{"compound": "Sn8GePb7", "space_group": "P-4", "method": "DFT-HSE06", "calculated E_gap [eV]": 0.0}
{"compound": "monoclinic C4H3BrN2", "space_group": "P21/c, no. 14", "method": "r2SCAN+D3(BJ)", "remark": "without LO-TO splitting", "highest phonon wavenumber at q = 0 (without LO–TO splitting) [1/cm]": 3168}
{"compound": "Cd3Hg5O8", "space_group": "P1", "system": "at 2 GPa", "method": "HSE06+D3(BJ)", "calculated lowest direct band-gap energy E_dir [eV]": 1.572}
{"compound": "orthorhombic InGa2Sc3N6", "space_group": "Amm2, no. 38", "system": "+2% biaxial strain in the (001) plane", "method": "PET-MAD-S 1.6 (machine-learned potential)", "strain energy [meV atom⁻¹]": 6.913, "average in-plane normal stress (+ tensile, − compressive) [GPa]": 4.290}